Computed values

compound  symmetry  case  method  remark  result  experiment
HfZrC2  P4/mmm  on the lattice of HfTiC2  DFT (PBEsol)  -  elastic constant C33 820.0 GPa; elastic constant C44 180.3 GPa; Poisson's ratio (Hill average) 0.247; longitudinal speed of sound in a polycrystal 7.871 km/s; transverse speed of sound in a polycrystal 4.560 km/s; elastic Debye temperature 674.3 K  -
B3NP2  P3m1  -0.75% uniaxial strain along [11-20]  DFT (PBE)  -  volume 9.8 Å³/atom  -
CdCuF3  P2/m  -  DFT (PBE)  -  volume 17.4 Å³/atom  -
lithium metatitanate  C2/c  -2.4% biaxial strain in the (001) plane, other dimensions held  optB88-vdW  doubtful  hole mass (harmonic mean over directions) 1.270 m_e  -
SnSi5Ge6  C2  -1% biaxial strain in the (010) plane  GFN1-xTB (tight binding)  -  lowest optical phonon at the zone centre (negative if imaginary) 53.32 cm⁻¹  -
In3Al3P3Sb2As  Amm2  -  r2SCAN meta-GGA  -  calculated band gap 0.21 eV  -
Ta3NbO10  Pm  at 10 GPa  DFT (PBEsol)  -  hole mass (harmonic mean over directions) 1.911 m_e  -
In7P5As2  Imm2  Imm2 order with 43% unlike pairs  PBE+D3  -  volume 27.2 Å³/atom  -
Sr2HfFeO6  Fm-3m  spins ferromagnetic  HSEsol  -  calculated band gap 0.00 eV  -
orthorhombic nickel germanide  -  -1.6% uniaxial strain along [100]  DFT (PBEsol)  -  longest distance from Ni to its first shell of neighbours 2.789 Å; mean transverse strain 0.606 %  -
Co2HfSi2  I4/mmm  +0.8% uniaxial strain along [001]  DFT (PBEsol)  -  density of states within about 0.2 eV of the Fermi level 0.487 states/eV per atom; energy relative to the unstrained cell 0.616 meV/atom; uniaxial stress, positive in tension 2.220 GPa  -
NbVGa6  C2/m  +2.25% shear strain between [100] and [010]  DFT (PBE)  -  density of states within about 0.2 eV of the Fermi level 0.197 states/eV per atom  -
SiGe  P3m1  -  MACE-MPA-0 (machine-learned potential)  -  elastic constant C44 40.07 GPa  -
Zr2Br5Cl3  P1  -  PBE+D3(BJ)  -  calculated band gap 2.80 eV  -
In2Ga2SbBi3  Pm  -3.6% biaxial strain in the (001) plane  DFT (PBEsol)  doubtful  density of states within about 0.2 eV of the Fermi level 0.367 states/eV per atom  -
rock-salt lead telluride  -  +0.75% uniaxial strain along [111]  DFT (PBE)  -  lattice constant a 6.575 Å; density 7.825 g/cm³; mean distance to the nearest neighbour 3.287 Å; shortest distance from Pb to its first shell of neighbours 3.287 Å; longest distance from Pb to its first shell of neighbours 3.287 Å; mean transverse strain -0.250 %  unstrained PbTe (Fm-3m): a = 6.44 Å (300 K), density 8.16 g/cm³ (given as specific gravity)
Mg4SnGeSi2O12  P1  +2% biaxial strain in the (100) plane  DFT (PBEsol)  -  volume 12.2 Å³/atom  -
Ga2AlSb3  C2/m  -  r2SCAN+D4  -  density of states within about 0.2 eV of the Fermi level 0.331 states/eV per atom  -
CaSe2  I4/mmm  +3% uniaxial strain along [001]  PBE+D3(BJ)  -  energy relative to the unstrained cell 2.573 meV/atom; uniaxial stress, positive in tension 1.061 GPa  -
InAl2PAs2  I-4m2  -  DFT (PBE)  -  calculated smallest direct gap 1.224 eV  -
rhombohedral barium titanate  R3m  -4.5% uniaxial strain along [0001]  DFT (PBEsol)  -  lattice constant a 5.689 Å; lattice constant c 6.632 Å; density 6.250 g/cm³; mean distance to the nearest neighbour 2.069 Å; mean transverse strain 0.702 %  unstrained BaTiO3 (P4mm): density 6.04 g/cm³; unstrained BaTiO3 (rhombohedral, R3m): a = 5.656, c = 6.951 Å (hexagonal axes)
thortveitite-type nickel pyroarsenate  -  -  PBE+U  -  largest spin moment on one atom 1.810 μB  -
SnBiSbSe4  -  sheet  DFT (PBE)  -  mean in-plane Young's modulus of the sheet 80.78 N/m  -
WC-type chromium monocarbide  P-6m2  -3% biaxial strain in the (0001) plane  MACE-MPA-0 (machine-learned potential)  -  volume 7.8 Å³/atom  -